Simulation summary

ordered Sr₃.₅Ca₀.₅IrO₆ (space group #155) by PBEsol+U -> εs 16.3
V₂SnCaO₈ (space group #12) by r2SCAN -> εs 8.6
ordered W₀.₇₅Mo₀.₂₅SeS (space group #156) by r2SCAN and r2SCAN+rVV10 -> εs 11.7
C₈HCsN₄O₂ (space group #2) by r2SCAN and r2SCAN+rVV10 -> εs 4.8
WSrBa₂O₆ (space group #12) by r2SCAN -> εs 24.9
ZnSrO₂ (space group #33) by r2SCAN -> εs 9.1
4H-CdBr₂ by r2SCAN and r2SCAN+rVV10 -> εs 7.5 [expt.: CdBr2 (R-3m): static permittivity = 8.6 (293 K, at 500 kHz)]
Ta₄FeNiO₁₂ (space group #65) by r2SCAN+U and HSE06 -> εs 31.2